First-principles data

HfTeH₂ (R3m, #160), (112̄0) surface, d_slab = 5.3 Å
functional: LAK
remark: doubtful: it includes the strain energy of another functional's geometry
surface energy per unit area: 0.4 J/m^2

Mg3YZn3 (P63/m), (0001) surface, 9.1 Å film
functional: HSE06
remark: doubtful: it includes the strain energy of another functional's geometry
surface energy per unit area: 0.9 J/m^2